[r²SCAN+SOC] Sr3P4 [Fdd2, No. 43], conduction electrons (remark: The undoped crystal's own electrons and holes change the coefficient by 10 μV/K or more up to 10¹⁸ per cm³ at 900 K, and the second set's often at heavier doping and lower temperature too. Those values hang on the gap, and on giving electrons and holes the same relaxation time. r2SCAN usually makes a gap too narrow. HSE06 gives these bands a gap of 1.49 eV): highest power factor over relaxation time (300 K) = 11 ×10¹⁰ W/(m K² s), highest power factor over relaxation time (600 K) = 27 ×10¹⁰ W/(m K² s), highest power factor over relaxation time (900 K) = 39 ×10¹⁰ W/(m K² s)
[r2SCAN meta-GGA] SrSn(PO4)2 [C2/c, No. 15]: isochoric specific heat at 298 K = 0.499 J/(g K)
[r2SCAN meta-GGA] Cu2ZnO4 [R3m, No. 160]: mean phonon frequency = 336 cm-1, Debye temperature of the mean phonon frequency = 644 K, widest phonon gap = 30 cm-1, zero point energy = 62.5 meV/atom, isochoric specific heat at 298 K = 0.538 J/(g K)
[r²SCAN and HSE06] LiLa2ReO6 [P21/c]: highest polar longitudinal frequency = 691 cm-1